Computed values

| formula | space group | system | functional | remark | result |
|---|---|---|---|---|---|
| VRuPtAu | Pmmm, #47 | biaxial ε$_∥$ = +3%, (100) plane | r2SCAN+D3(BJ)-ATM | doubtful | electronic density of states near the Fermi level (within about 0.2 eV) 0.734 states/eV per atom; average v$_F$ 3.184 10⁵ m/s; spin polarisation of the electronic states near the Fermi level 75.69 %; highest spin magnetic moment among all atomic sites 1.677 μ_B; strain energy 20.68 meV atom⁻¹; average of the two in-plane principal stresses (tension taken as positive) 6.928 GPa |
| Mg2Zn3S2Se3 | R3m | - | rVV10 | doubtful: it includes the strain energy of another functional's geometry | formation enthalpy -1.0 eV atom⁻¹ |
| KPtO$_6$I | P312, #149 | biaxial ε$_∥$ = +1.5%, (11-20) plane | MACE-MPA-0+D3(BJ) (machine-learned potential) | - | strain energy 2.004 meV atom⁻¹; average of the two in-plane principal stresses (tension taken as positive) 1.346 GPa |
| HfZrZnAg | P4mm | on the lattice of HfZrAuAg | PBEsol | - | basal-plane resistivity scaling figure of merit (ρ$_{0λ}$) 14.84 10⁻¹⁶ Ω m²; ρλ along the c-axis 53.48 10⁻¹⁶ Ω m² |
| ordered In$_{0.2}$Ga$_{0.6}$Al$_{0.2}$Sb | Imm2, #44 | - | TPSSh | - | theoretical band gap 0.6 eV |
| Mo$_3$Al | Immm, #71 | - | r2SCAN | - | electronic density of states near the Fermi level (within about 0.2 eV) 0.708 states/eV per atom; average v$_F$ 3.929 10⁵ m/s; orientationally averaged unscreened plasma frequency 4.929 eV; ρ$_{0λ}$ averaged over transport directions 9.633 10⁻¹⁶ Ω m² |
| AuGaTe$_2$ | I-42d, #122 | - | HSE06 | - | average volume per atom 30 A^3/atom |
| Co$_3$GeAl$_2$ | P4/mmm, #123 | - | PBEsol | - | lowest zone-centre optic mode frequency (negative when imaginary) 125.2 cm-1 |
| niggliite (PtSn) | - | biaxially strained by +1.6% in the (11-20) plane, cell otherwise fixed | r2SCAN | - | average nearest-neighbor distance 2.779 angstrom; shortest Sn–X distance (X in the first shell) 2.779 angstrom; longest Sn bond length in the first coordination shell 2.782 angstrom |
| ZrAuAl | P-6m2 | - | PBEsol | - | lowest zone-centre optic mode frequency (negative when imaginary) 93.93 cm-1 |
| NaCuS | P4/nmm, #129 | - | HSE06 | - | crystal density 3.873 g/cm^3; average nearest-neighbor distance 2.584 angstrom; a 3.930 angstrom; cell length c 6.586 angstrom; average distance from the Cu site to its 4 nearest neighbors 2.443 angstrom |
| GeP$_2$ | Pa-3, #205 | - | PET-OMat-S (machine-learned potential) | - | average volume per atom 18 A^3/atom |